Simulation summary

Calculations on LiRh<sub>6</sub>Si<sub>4</sub> (No. 187) with PET-MAD-S 1.6 (machine-learned potential) yield an elastic stiffness constant C<sub>44</sub> of 97.34 GPa, a Poisson's ratio ν<sub>H</sub> in the Hill approximation of 0.328, an isotropic aggregate V<sub>P</sub> of 6.009 km/s, a polycrystalline shear wave velocity of 3.040 km/s and a θ<sub>D</sub> from elastic constants of 421.9 K.
Calculations on HfNbC<sub>2</sub> (No. 166) (+1% biaxial strain in the (11-20) plane) with HSE06 yield a calculated E<sub>g</sub> of 0.00 eV.
With PBEsol, we obtain for WMoRuNi (No. 25) an electron-phonon resistivity at 300 K of 29.7 μΩ-cm.
With HSE12, we obtain for C15 TiCo<sub>2</sub> (No. 227) (+1% biaxial strain in the (110) plane) (remark: without LO-TO splitting) a highest-frequency Γ mode without LO–TO splitting of 390 cm⁻¹.